Simulation summary

DFT-r2SCAN predicts that an O atom (bonded to 1 In and 3 Zn; 3.55 Å from the defect) at an O vacancy (charge 0; the missing O was bonded to 1 In, 1 Ga and 1 Zn; nearest metals In at 1.6 Å, Ga at 1.7 Å, Zn at 2.2 Å, Zn at 3.0 Å and Ga at 3.6 Å) in glassy InGaZnO4 (remark: such values missed their lab check; a learned potential made the glass; the sign means little, as η is near 1) has a C_Q (e²qQ/h) of ¹⁷O of -1.05 MHz and an EFG tensor asymmetry of 0.92.
HSE06 on r2SCAN geometries gives an O atom (bonded to 2 In and 2 Zn; 3.81 Å from the defect) at an O vacancy holding one H (charge -1; as H on metal; the missing O was bonded to 2 In and 1 Zn; nearest metals In at 1.9 Å, Zn at 2.1 Å, In at 2.2 Å, In at 3.2 Å and Zn at 3.6 Å) in amorphous In-Zn oxide (In:Zn = 1:1) (remark: such values missed their lab check; a learned potential made the glass; the structure isn't a minimum in HSE06; it may ionize in a larger cell; metals trap two of the electrons, and in HSE06 such forms are almost never as stable as charge +1) a C_Q (e²qQ/h) of ¹⁷O of -1.56 MHz.
DFT-r2SCAN predicts that an O atom (bonded to 2 Ga and 1 Zn; 2.79 Å from the defect) at an O vacancy holding two H (charge +2; as one H on metal and a hydroxyl; the missing O was bonded to 2 Ga and 1 Zn; nearest metals Ga at 1.9 Å, Ga at 2.0 Å, Zn at 2.9 Å, Ga at 3.3 Å and Ga at 3.3 Å) in a-InGaZnO (In:Ga:Zn = 1:3:2) (remark: such values missed their lab check; a learned potential made the glass) has a C_Q (e²qQ/h) of ¹⁷O of 5.12 MHz and an EFG tensor asymmetry of 0.30.
DFT-r2SCAN predicts that an O atom (bonded to 3 In; to 4 In without the defect; 2.72 Å from the defect) at interstitial H (charge +1; as a hydroxyl; nearest metals Zn at 2.5 Å, In at 2.7 Å, Zn at 2.7 Å, In at 2.8 Å and Zn at 2.8 Å) in amorphous In-Ga-Zn oxide (In:Ga:Zn = 3:1:1) (remark: such values missed their lab check; a learned potential made the glass) has a C_Q (e²qQ/h) of ¹⁷O of 4.32 MHz and an EFG tensor asymmetry of 0.67.